{"compound": "monoclinic PdPt3P2Te6", "space_group": "C2/m", "method": "optB88-vdW", "remark": "doubtful: it includes the strain energy of another functional's geometry", "energy of mixing from Pd2PTe3 and Pt2PTe3 in the P-3m1 structure [meV/atom]": 3.531}